Calculations on Mn on Al sites at the coincidence-matched interface of N-terminated wurtzite AlN(000-1) with NiAl(110) (most stable site, one solute atom per 0.93 nm², matched at 8:11 surface cells, rotated by 12.4°, AlN strained by 3.7% and -2.7%) with r²SCAN (remark: an idealized interface, with no sites tried inside the AlN) yield a shortest Mn-N distance from the solute of 2.22 Å, a shortest Mn-Ni distance from the solute of 2.36 Å, a shortest Mn-Al distance from the solute of 2.62 Å, a Bader charge of the Mn solute of 0.85 e, a Hirshfeld magnetic moment of the Mn solute of 3.86 μB and a Voronoi volume of the Mn solute of 12.3 Å³.